Computed values

Crystal; Symmetry; Case; Method; Remark; Substitution energy E_sub [eV]
TiZrPb2O4S2; I4mm; Br_S defect (next to 1 Zr), 1 in every 6 substituted; LDA; -; 0.65
MoWB4; R3m; Se_B defect (site 2 of 4), 1 in every 16 substituted; r2SCAN; doubtful: it includes the strain energy of another functional's geometry; 4.12
TaNbC2; P-6m2; W substituting for Ta, 1 in 8; PBE; doubtful: it includes the strain energy of another functional's geometry; 1.27
Cd2HgSeTe2; P3m1; Bi substituting for Se, 1 in 4; LAK; doubtful: it includes the strain energy of another functional's geometry; 2.31